Computed values

wurtzite GaN with 4.17% Li and 4.17% Ta on the cation sublattice, σ = 0, single SQS configuration, Ga₄₄Li₂Ta₂N₄₈; PBEsol (remark: not checked against measurements); electromechanical coupling kt²: 1.9 %
wurtzite ZnO with 25% Na and 25% In on the cation sublattice, σ = 0, single SQS configuration, Zn₂₄Na₁₂In₁₂O₄₈; HSE06 (remark: not checked against measurements; functionals disagree widely); electromechanical coupling kt²: 24.8 %
beryllium-doped wurtzite Zn₀.₆₇Mg₀.₃₃O (4.17% of cation sites), σ = 0, single SQS configuration, Zn₃₀Mg₁₆Be₂O₄₈; HSE06 (remark: not checked against measurements); electromechanical coupling kt²: 10.5 %
wurtzite ZnO with Li on 4.17% of the cation sites and compensating vacancies on 2.08% of the O sites, σ = 0, single SQS configuration, Zn₄₆Li₂O₄₇; r²SCAN (remark: not checked against measurements); electromechanical coupling kt²: 8.1 %
calcium-doped wurtzite Zn₀.₆₇Mg₀.₃₃O (16.7% of cation sites), σ = 0, single SQS configuration, Zn₂₄Mg₁₆Ca₈O₄₈; r²SCAN (remark: not checked against measurements); electromechanical coupling kt²: 21.9 %
w-ZnO with 8.33% In and 4.17% compensating vacancies on the cation sublattice, σ = 0, single SQS configuration, Zn₄₂In₄O₄₈; r²SCAN (remark: not checked against measurements); electromechanical coupling kt²: 22.1 %